We ran PW91 on GeTi<sub>3</sub>O<sub>8</sub> (Pmmm, No. 47) (same cell size and shape as GeSn<sub>3</sub>O<sub>8</sub>) and found that its calculated band gap is 0.59 eV. We ran DFT-r2SCAN on RuNiSi4 (P4/mmm) (remark: without LO-TO splitting) and found that its maximum zone-center phonon frequency (no LO-TO splitting) is 396 cm⁻¹.